Task: estimate the r2SCAN+rVV10 result for a short-circuited TiB2(0001)/Al0.67Sc0.33N(0001)/TiB2(0001) capacitor with a wurtzite film and B-terminated electrodes (8 cation planes thick, ordered alloy with zigzag chains of the rarer cation, AlB2-type TiB2 strained to fit the film, abrupt single-domain model, at the interface that the polarization points away from) (remark: not checked against measurements; the electrode is strained by up to 6.8%; an electrode reconstructed).
Answer: distance from the film's outermost cations to the electrode's first plane 2.44 Å, buckling of the electrode's first plane 1.00 Å, Bader charge of the nearer half of the electrode 5.10 e/nm², mean Bader charge of the film's outermost N -2.19 e and greatest height of the film's N beyond its outermost cations 0.65 Å

Q: What does HSE06 give for wurtzite GaN with Mg on 8.33% of the cation sites and Nb on 4.17% of the cation sites (stress-free, one quasi-random Ga42Mg4Nb2N48 cell, single domain) (remark: not checked against measurements)?
A: The elastic constant C11 is 337 GPa, the elastic constant C12 is 129 GPa, the elastic constant C13 is 100 GPa, the elastic constant C33 is 352 GPa and the elastic constant C44 is 92 GPa.

Q: What does RPBE//r2SCAN+rVV10 give for the reaction GeH4(g) → GeH3* + H* (dissociative adsorption; GeH3 goes to the Ge atom and H to the Si atom) at the two atoms of one dimer (bare Si and bare Ge) on clean Si0.75Ge0.25(001)-(2×1) strained to Si (−1.0%) (in-plane supercell area 2.36 nm²) (remark: not checked against measurements; one random arrangement of the alloy; other bonds change too; the product isn't quite the equation's)?
A: The reaction energy (from the separated reactants to the product) is -1.23 eV.

Q: What does RPBE give for the asymmetric 50.1° grain boundary (2 -3 0)/(-2 8 -7) (Σ39) in bcc Mo (remark: not checked against measurements)?
A: The grain boundary energy is 1.95 J/m².

Task: estimate the ωB97M-V//ωB97X-D3(BJ) result for the gas-phase dissociation SnCl3(NiPr2)⁻ → SnCl3 + NiPr2⁻ (remark: not checked against measurements).
Answer: dissociation energy at 0 K 3.71 eV

Task: estimate the transition-state theory on r2SCAN+rVV10 result for the etch step *Hf + *OH + HF(g) → *Hf-F + H2O(g) (HF turning OH into H2O) on OH-covered amorphous HfO2 (6.7 nm⁻²) (1.19 nm² slab cell) (remark: not checked against measurements; one patch of a glass that a learned potential made; other bonds change too; the products lie above the transition state).
Answer: log10 of the rate constant of crossing the barrier in s⁻¹ (from an intermediate, 25 °C) 7.6, log10 of the rate constant of crossing the barrier in s⁻¹ (from an intermediate, 250 °C) 10.0 and log10 of the rate constant of crossing the barrier in s⁻¹ (from an intermediate, 600 °C) 11.2

Q: What does r2SCAN+rVV10 give for the reaction triazole → C2H2N3* + H* (by N-H scission; triazole = 1,2,4-triazole) on bare Ru(0001) surface (in-plane cell area 1.01 nm²)?
A: The N-H distance at the transition state (a bond that the reaction breaks) is 1.27 Å and the lower bound on the transition state's imaginary frequency is 1043 cm-1.

Task: estimate the PBEsol result for tetragonal Rh2MoO6 (P42/mnm) (geometry optimized at the r²SCAN level) (remark: it has a gap, or nearly one, in some functional, so may be no metal).
Answer: product ρλ of resistivity and mean free path (constant mean free path, along a) 24.9 ×10⁻¹⁶ Ω m², product ρλ of resistivity and mean free path (constant mean free path, along c) 26.3 ×10⁻¹⁶ Ω m² and product ρλ of resistivity and mean free path (constant mean free path, from the conductivity's mean over directions) 25.3 ×10⁻¹⁶ Ω m²